DFT results

Calculations on a neutral missing Ga atom (site 1 of 2) in InGa2AlAs4 (space group Pmm2, orthorhombic) (32-atom simulation cell) with HSE06 (remark: doubtful: a missing or small moment may come from starting with too little spin, or none) yield a computed widest gap near the Fermi level of 0.949 eV, a computed gap between filled and empty levels of 0.000 eV, a net spin moment of the cell of 0.000 μB and a largest spin moment on one atom of 0.000 μB. With revTPSS, we obtain for Cs3PoSe (space group P-6, hexagonal) a computed widest gap near the Fermi level of 1.285 eV and a computed gap between filled and empty levels of 1.285 eV. With r2SCAN+SOC, we obtain for Sc6GeS5 (space group C2/m) a volume of 18.3 Å³ per atom. Calculations on neutral Se on the W site (next to 2 S and 4 Se) in W2Mo3S4Se6 (space group Cm, monoclinic) (30-atom simulation cell) with rMS-RPBEl yield a computed widest gap near the Fermi level of 0.424 eV and a computed gap between filled and empty levels of 0.149 eV. With SCAN+rVV10, we obtain for neutral Ag on the Rh site in Rh2AgSe4 (space group I4_1/amd, tetragonal) (28-atom simulation cell) a density of states within about 0.4 eV of the Fermi level of 0.520 states/eV per atom. With BEEF-vdW, we obtain for neutral vanadium on the Bi site (site 2 of 2) in Bi4V2O11 (space group P-1, triclinic) (34-atom simulation cell) (remark: doubtful) a computed widest gap near the Fermi level of 1.522 eV. With WC, we obtain for Au substituting for Cd (site 1 of 3) in MgCd3S4 (space group P3m1) (1 in 12) (remark: doubtful: the moment doesn't fit the electron count, so bands are partly filled on this k-mesh) a computed widest gap near the Fermi level of 1.044 eV and a computed gap between filled and empty levels of 0.000 eV. With r2SCAN, we obtain for a neutral missing Sn atom (site 3 of 3) in Ba2Ir3AgSn4 (space group P-4m2, tetragonal) (30 atoms per supercell, pure elements as reference) a defect formation energy of 1.42 eV. Calculations on MoW2Pt12 (space group I4/m, tetragonal) with PET-MAD-S 1.6 (machine-learned potential) yield a bulk modulus of 254 GPa. With optB88-vdW, we obtain for the (11-20) surface of WCo (space group R-3m, rhombohedral) (film 8.0 angstroms in thickness) (remark: doubtful: it includes the strain energy of another functional's geometry) a surface energy of 2.80 J/m². With PET-OMat-S+D3(BJ) (machine-learned potential), we obtain for Mg2VBr6 (space group C2/m) a lowest optical phonon at the zone centre (negative if imaginary) of 62.99 cm⁻¹. With r2SCAN+SOC, we obtain for the (010) surface of BaPdIn (space group C2/m) (7.1 Å film) a work function of 2.91 eV. With LDA, we obtain for the (010) surface of CrRh2 (space group Cmcm, orthorhombic) (film 20.5 angstroms in thickness) a work function of 5.35 eV. With MACE-MPA-0 (machine-learned potential), we obtain for the (110) surface of Co3Al2Si (space group P4/mmm, tetragonal) (film 3.9 angstroms in thickness) a surface energy of 1.86 J/m². Calculations on a substitutional Ge impurity at the Si site in CaRh2Si2 (space group I4/mmm, tetragonal) (1 in every 10 substituted) with r2SCAN yield a substitution energy of 0.43 eV. With HSEsol, we obtain for C substituting for N in V4N2PAs (space group P-6m2) (1 in 8) a density of states within about 0.4 eV of the Fermi level of 0.468 states/eV per atom. With r2SCAN+SOC, we obtain for Zr3Ti3NbN7 (space group R3m, rhombohedral) (remark: doubtful: it includes the strain energy of another functional's geometry) an energy of formation of -1.79 eV per atom. Calculations on a 2D sheet of PdSeS (space group P3m1, trigonal) (5-layer stack) with rev-vdW-DF2 yield a density of states within about 0.2 eV of the Fermi level of 0.376 states/eV per atom. Calculations on the (010) surface of Li3NbO4 (space group Pmn2_1, orthorhombic) (film 11.2 angstroms in thickness) with HISS yield a computed band gap of 7.31 eV. Calculations on the (11-20) surface of CoNiCu6 (space group P3m1, trigonal) (film 5.0 angstroms in thickness) with HSE06 yield a density of states within about 0.2 eV of the Fermi level of 0.372 states/eV per atom, a spin polarisation near the Fermi level of 0.86 % and a largest spin moment on one atom of 2.069 μB. Calculations on the (010) surface of LiAlSe2 (space group Pna2_1, orthorhombic) (film 12.4 angstroms in thickness) with r2SCAN yield an ionization potential of 6.44 eV. With HSE06, we obtain for a neutral Cu vacancy in Ti2Rh9Cu (space group P4/mmm) (48-atom cell, from the pure elements) (remark: doubtful: it includes the strain energy of another functional's geometry) a defect formation energy of 1.68 eV. Calculations on the (100) surface of BaGa (space group I4/mmm) (3.7 Å film) with LDA (remark: doubtful: it includes the strain energy of another functional's geometry) yield a surface energy of 0.87 J/m². Calculations on a neutral S-on-Mo antisite in TiMoSTe3 (space group P3m1) (54-atom cell) with r2SCAN yield a computed gap between filled and empty levels of 0.000 eV.